Simulation summary

formula & space group & theory & result \\
\hline
Chevrel-phase NpMo6Se8 & R-3 & MGGAC & largest atomic spin magnetic moment 3.417 μ_B \\
Zr$_2$GeSiO$_8$ & I$\bar{4}$ & SevenNet-0 (machine-learned potential) & mean atomic volume 10.5 Å^3/atom \\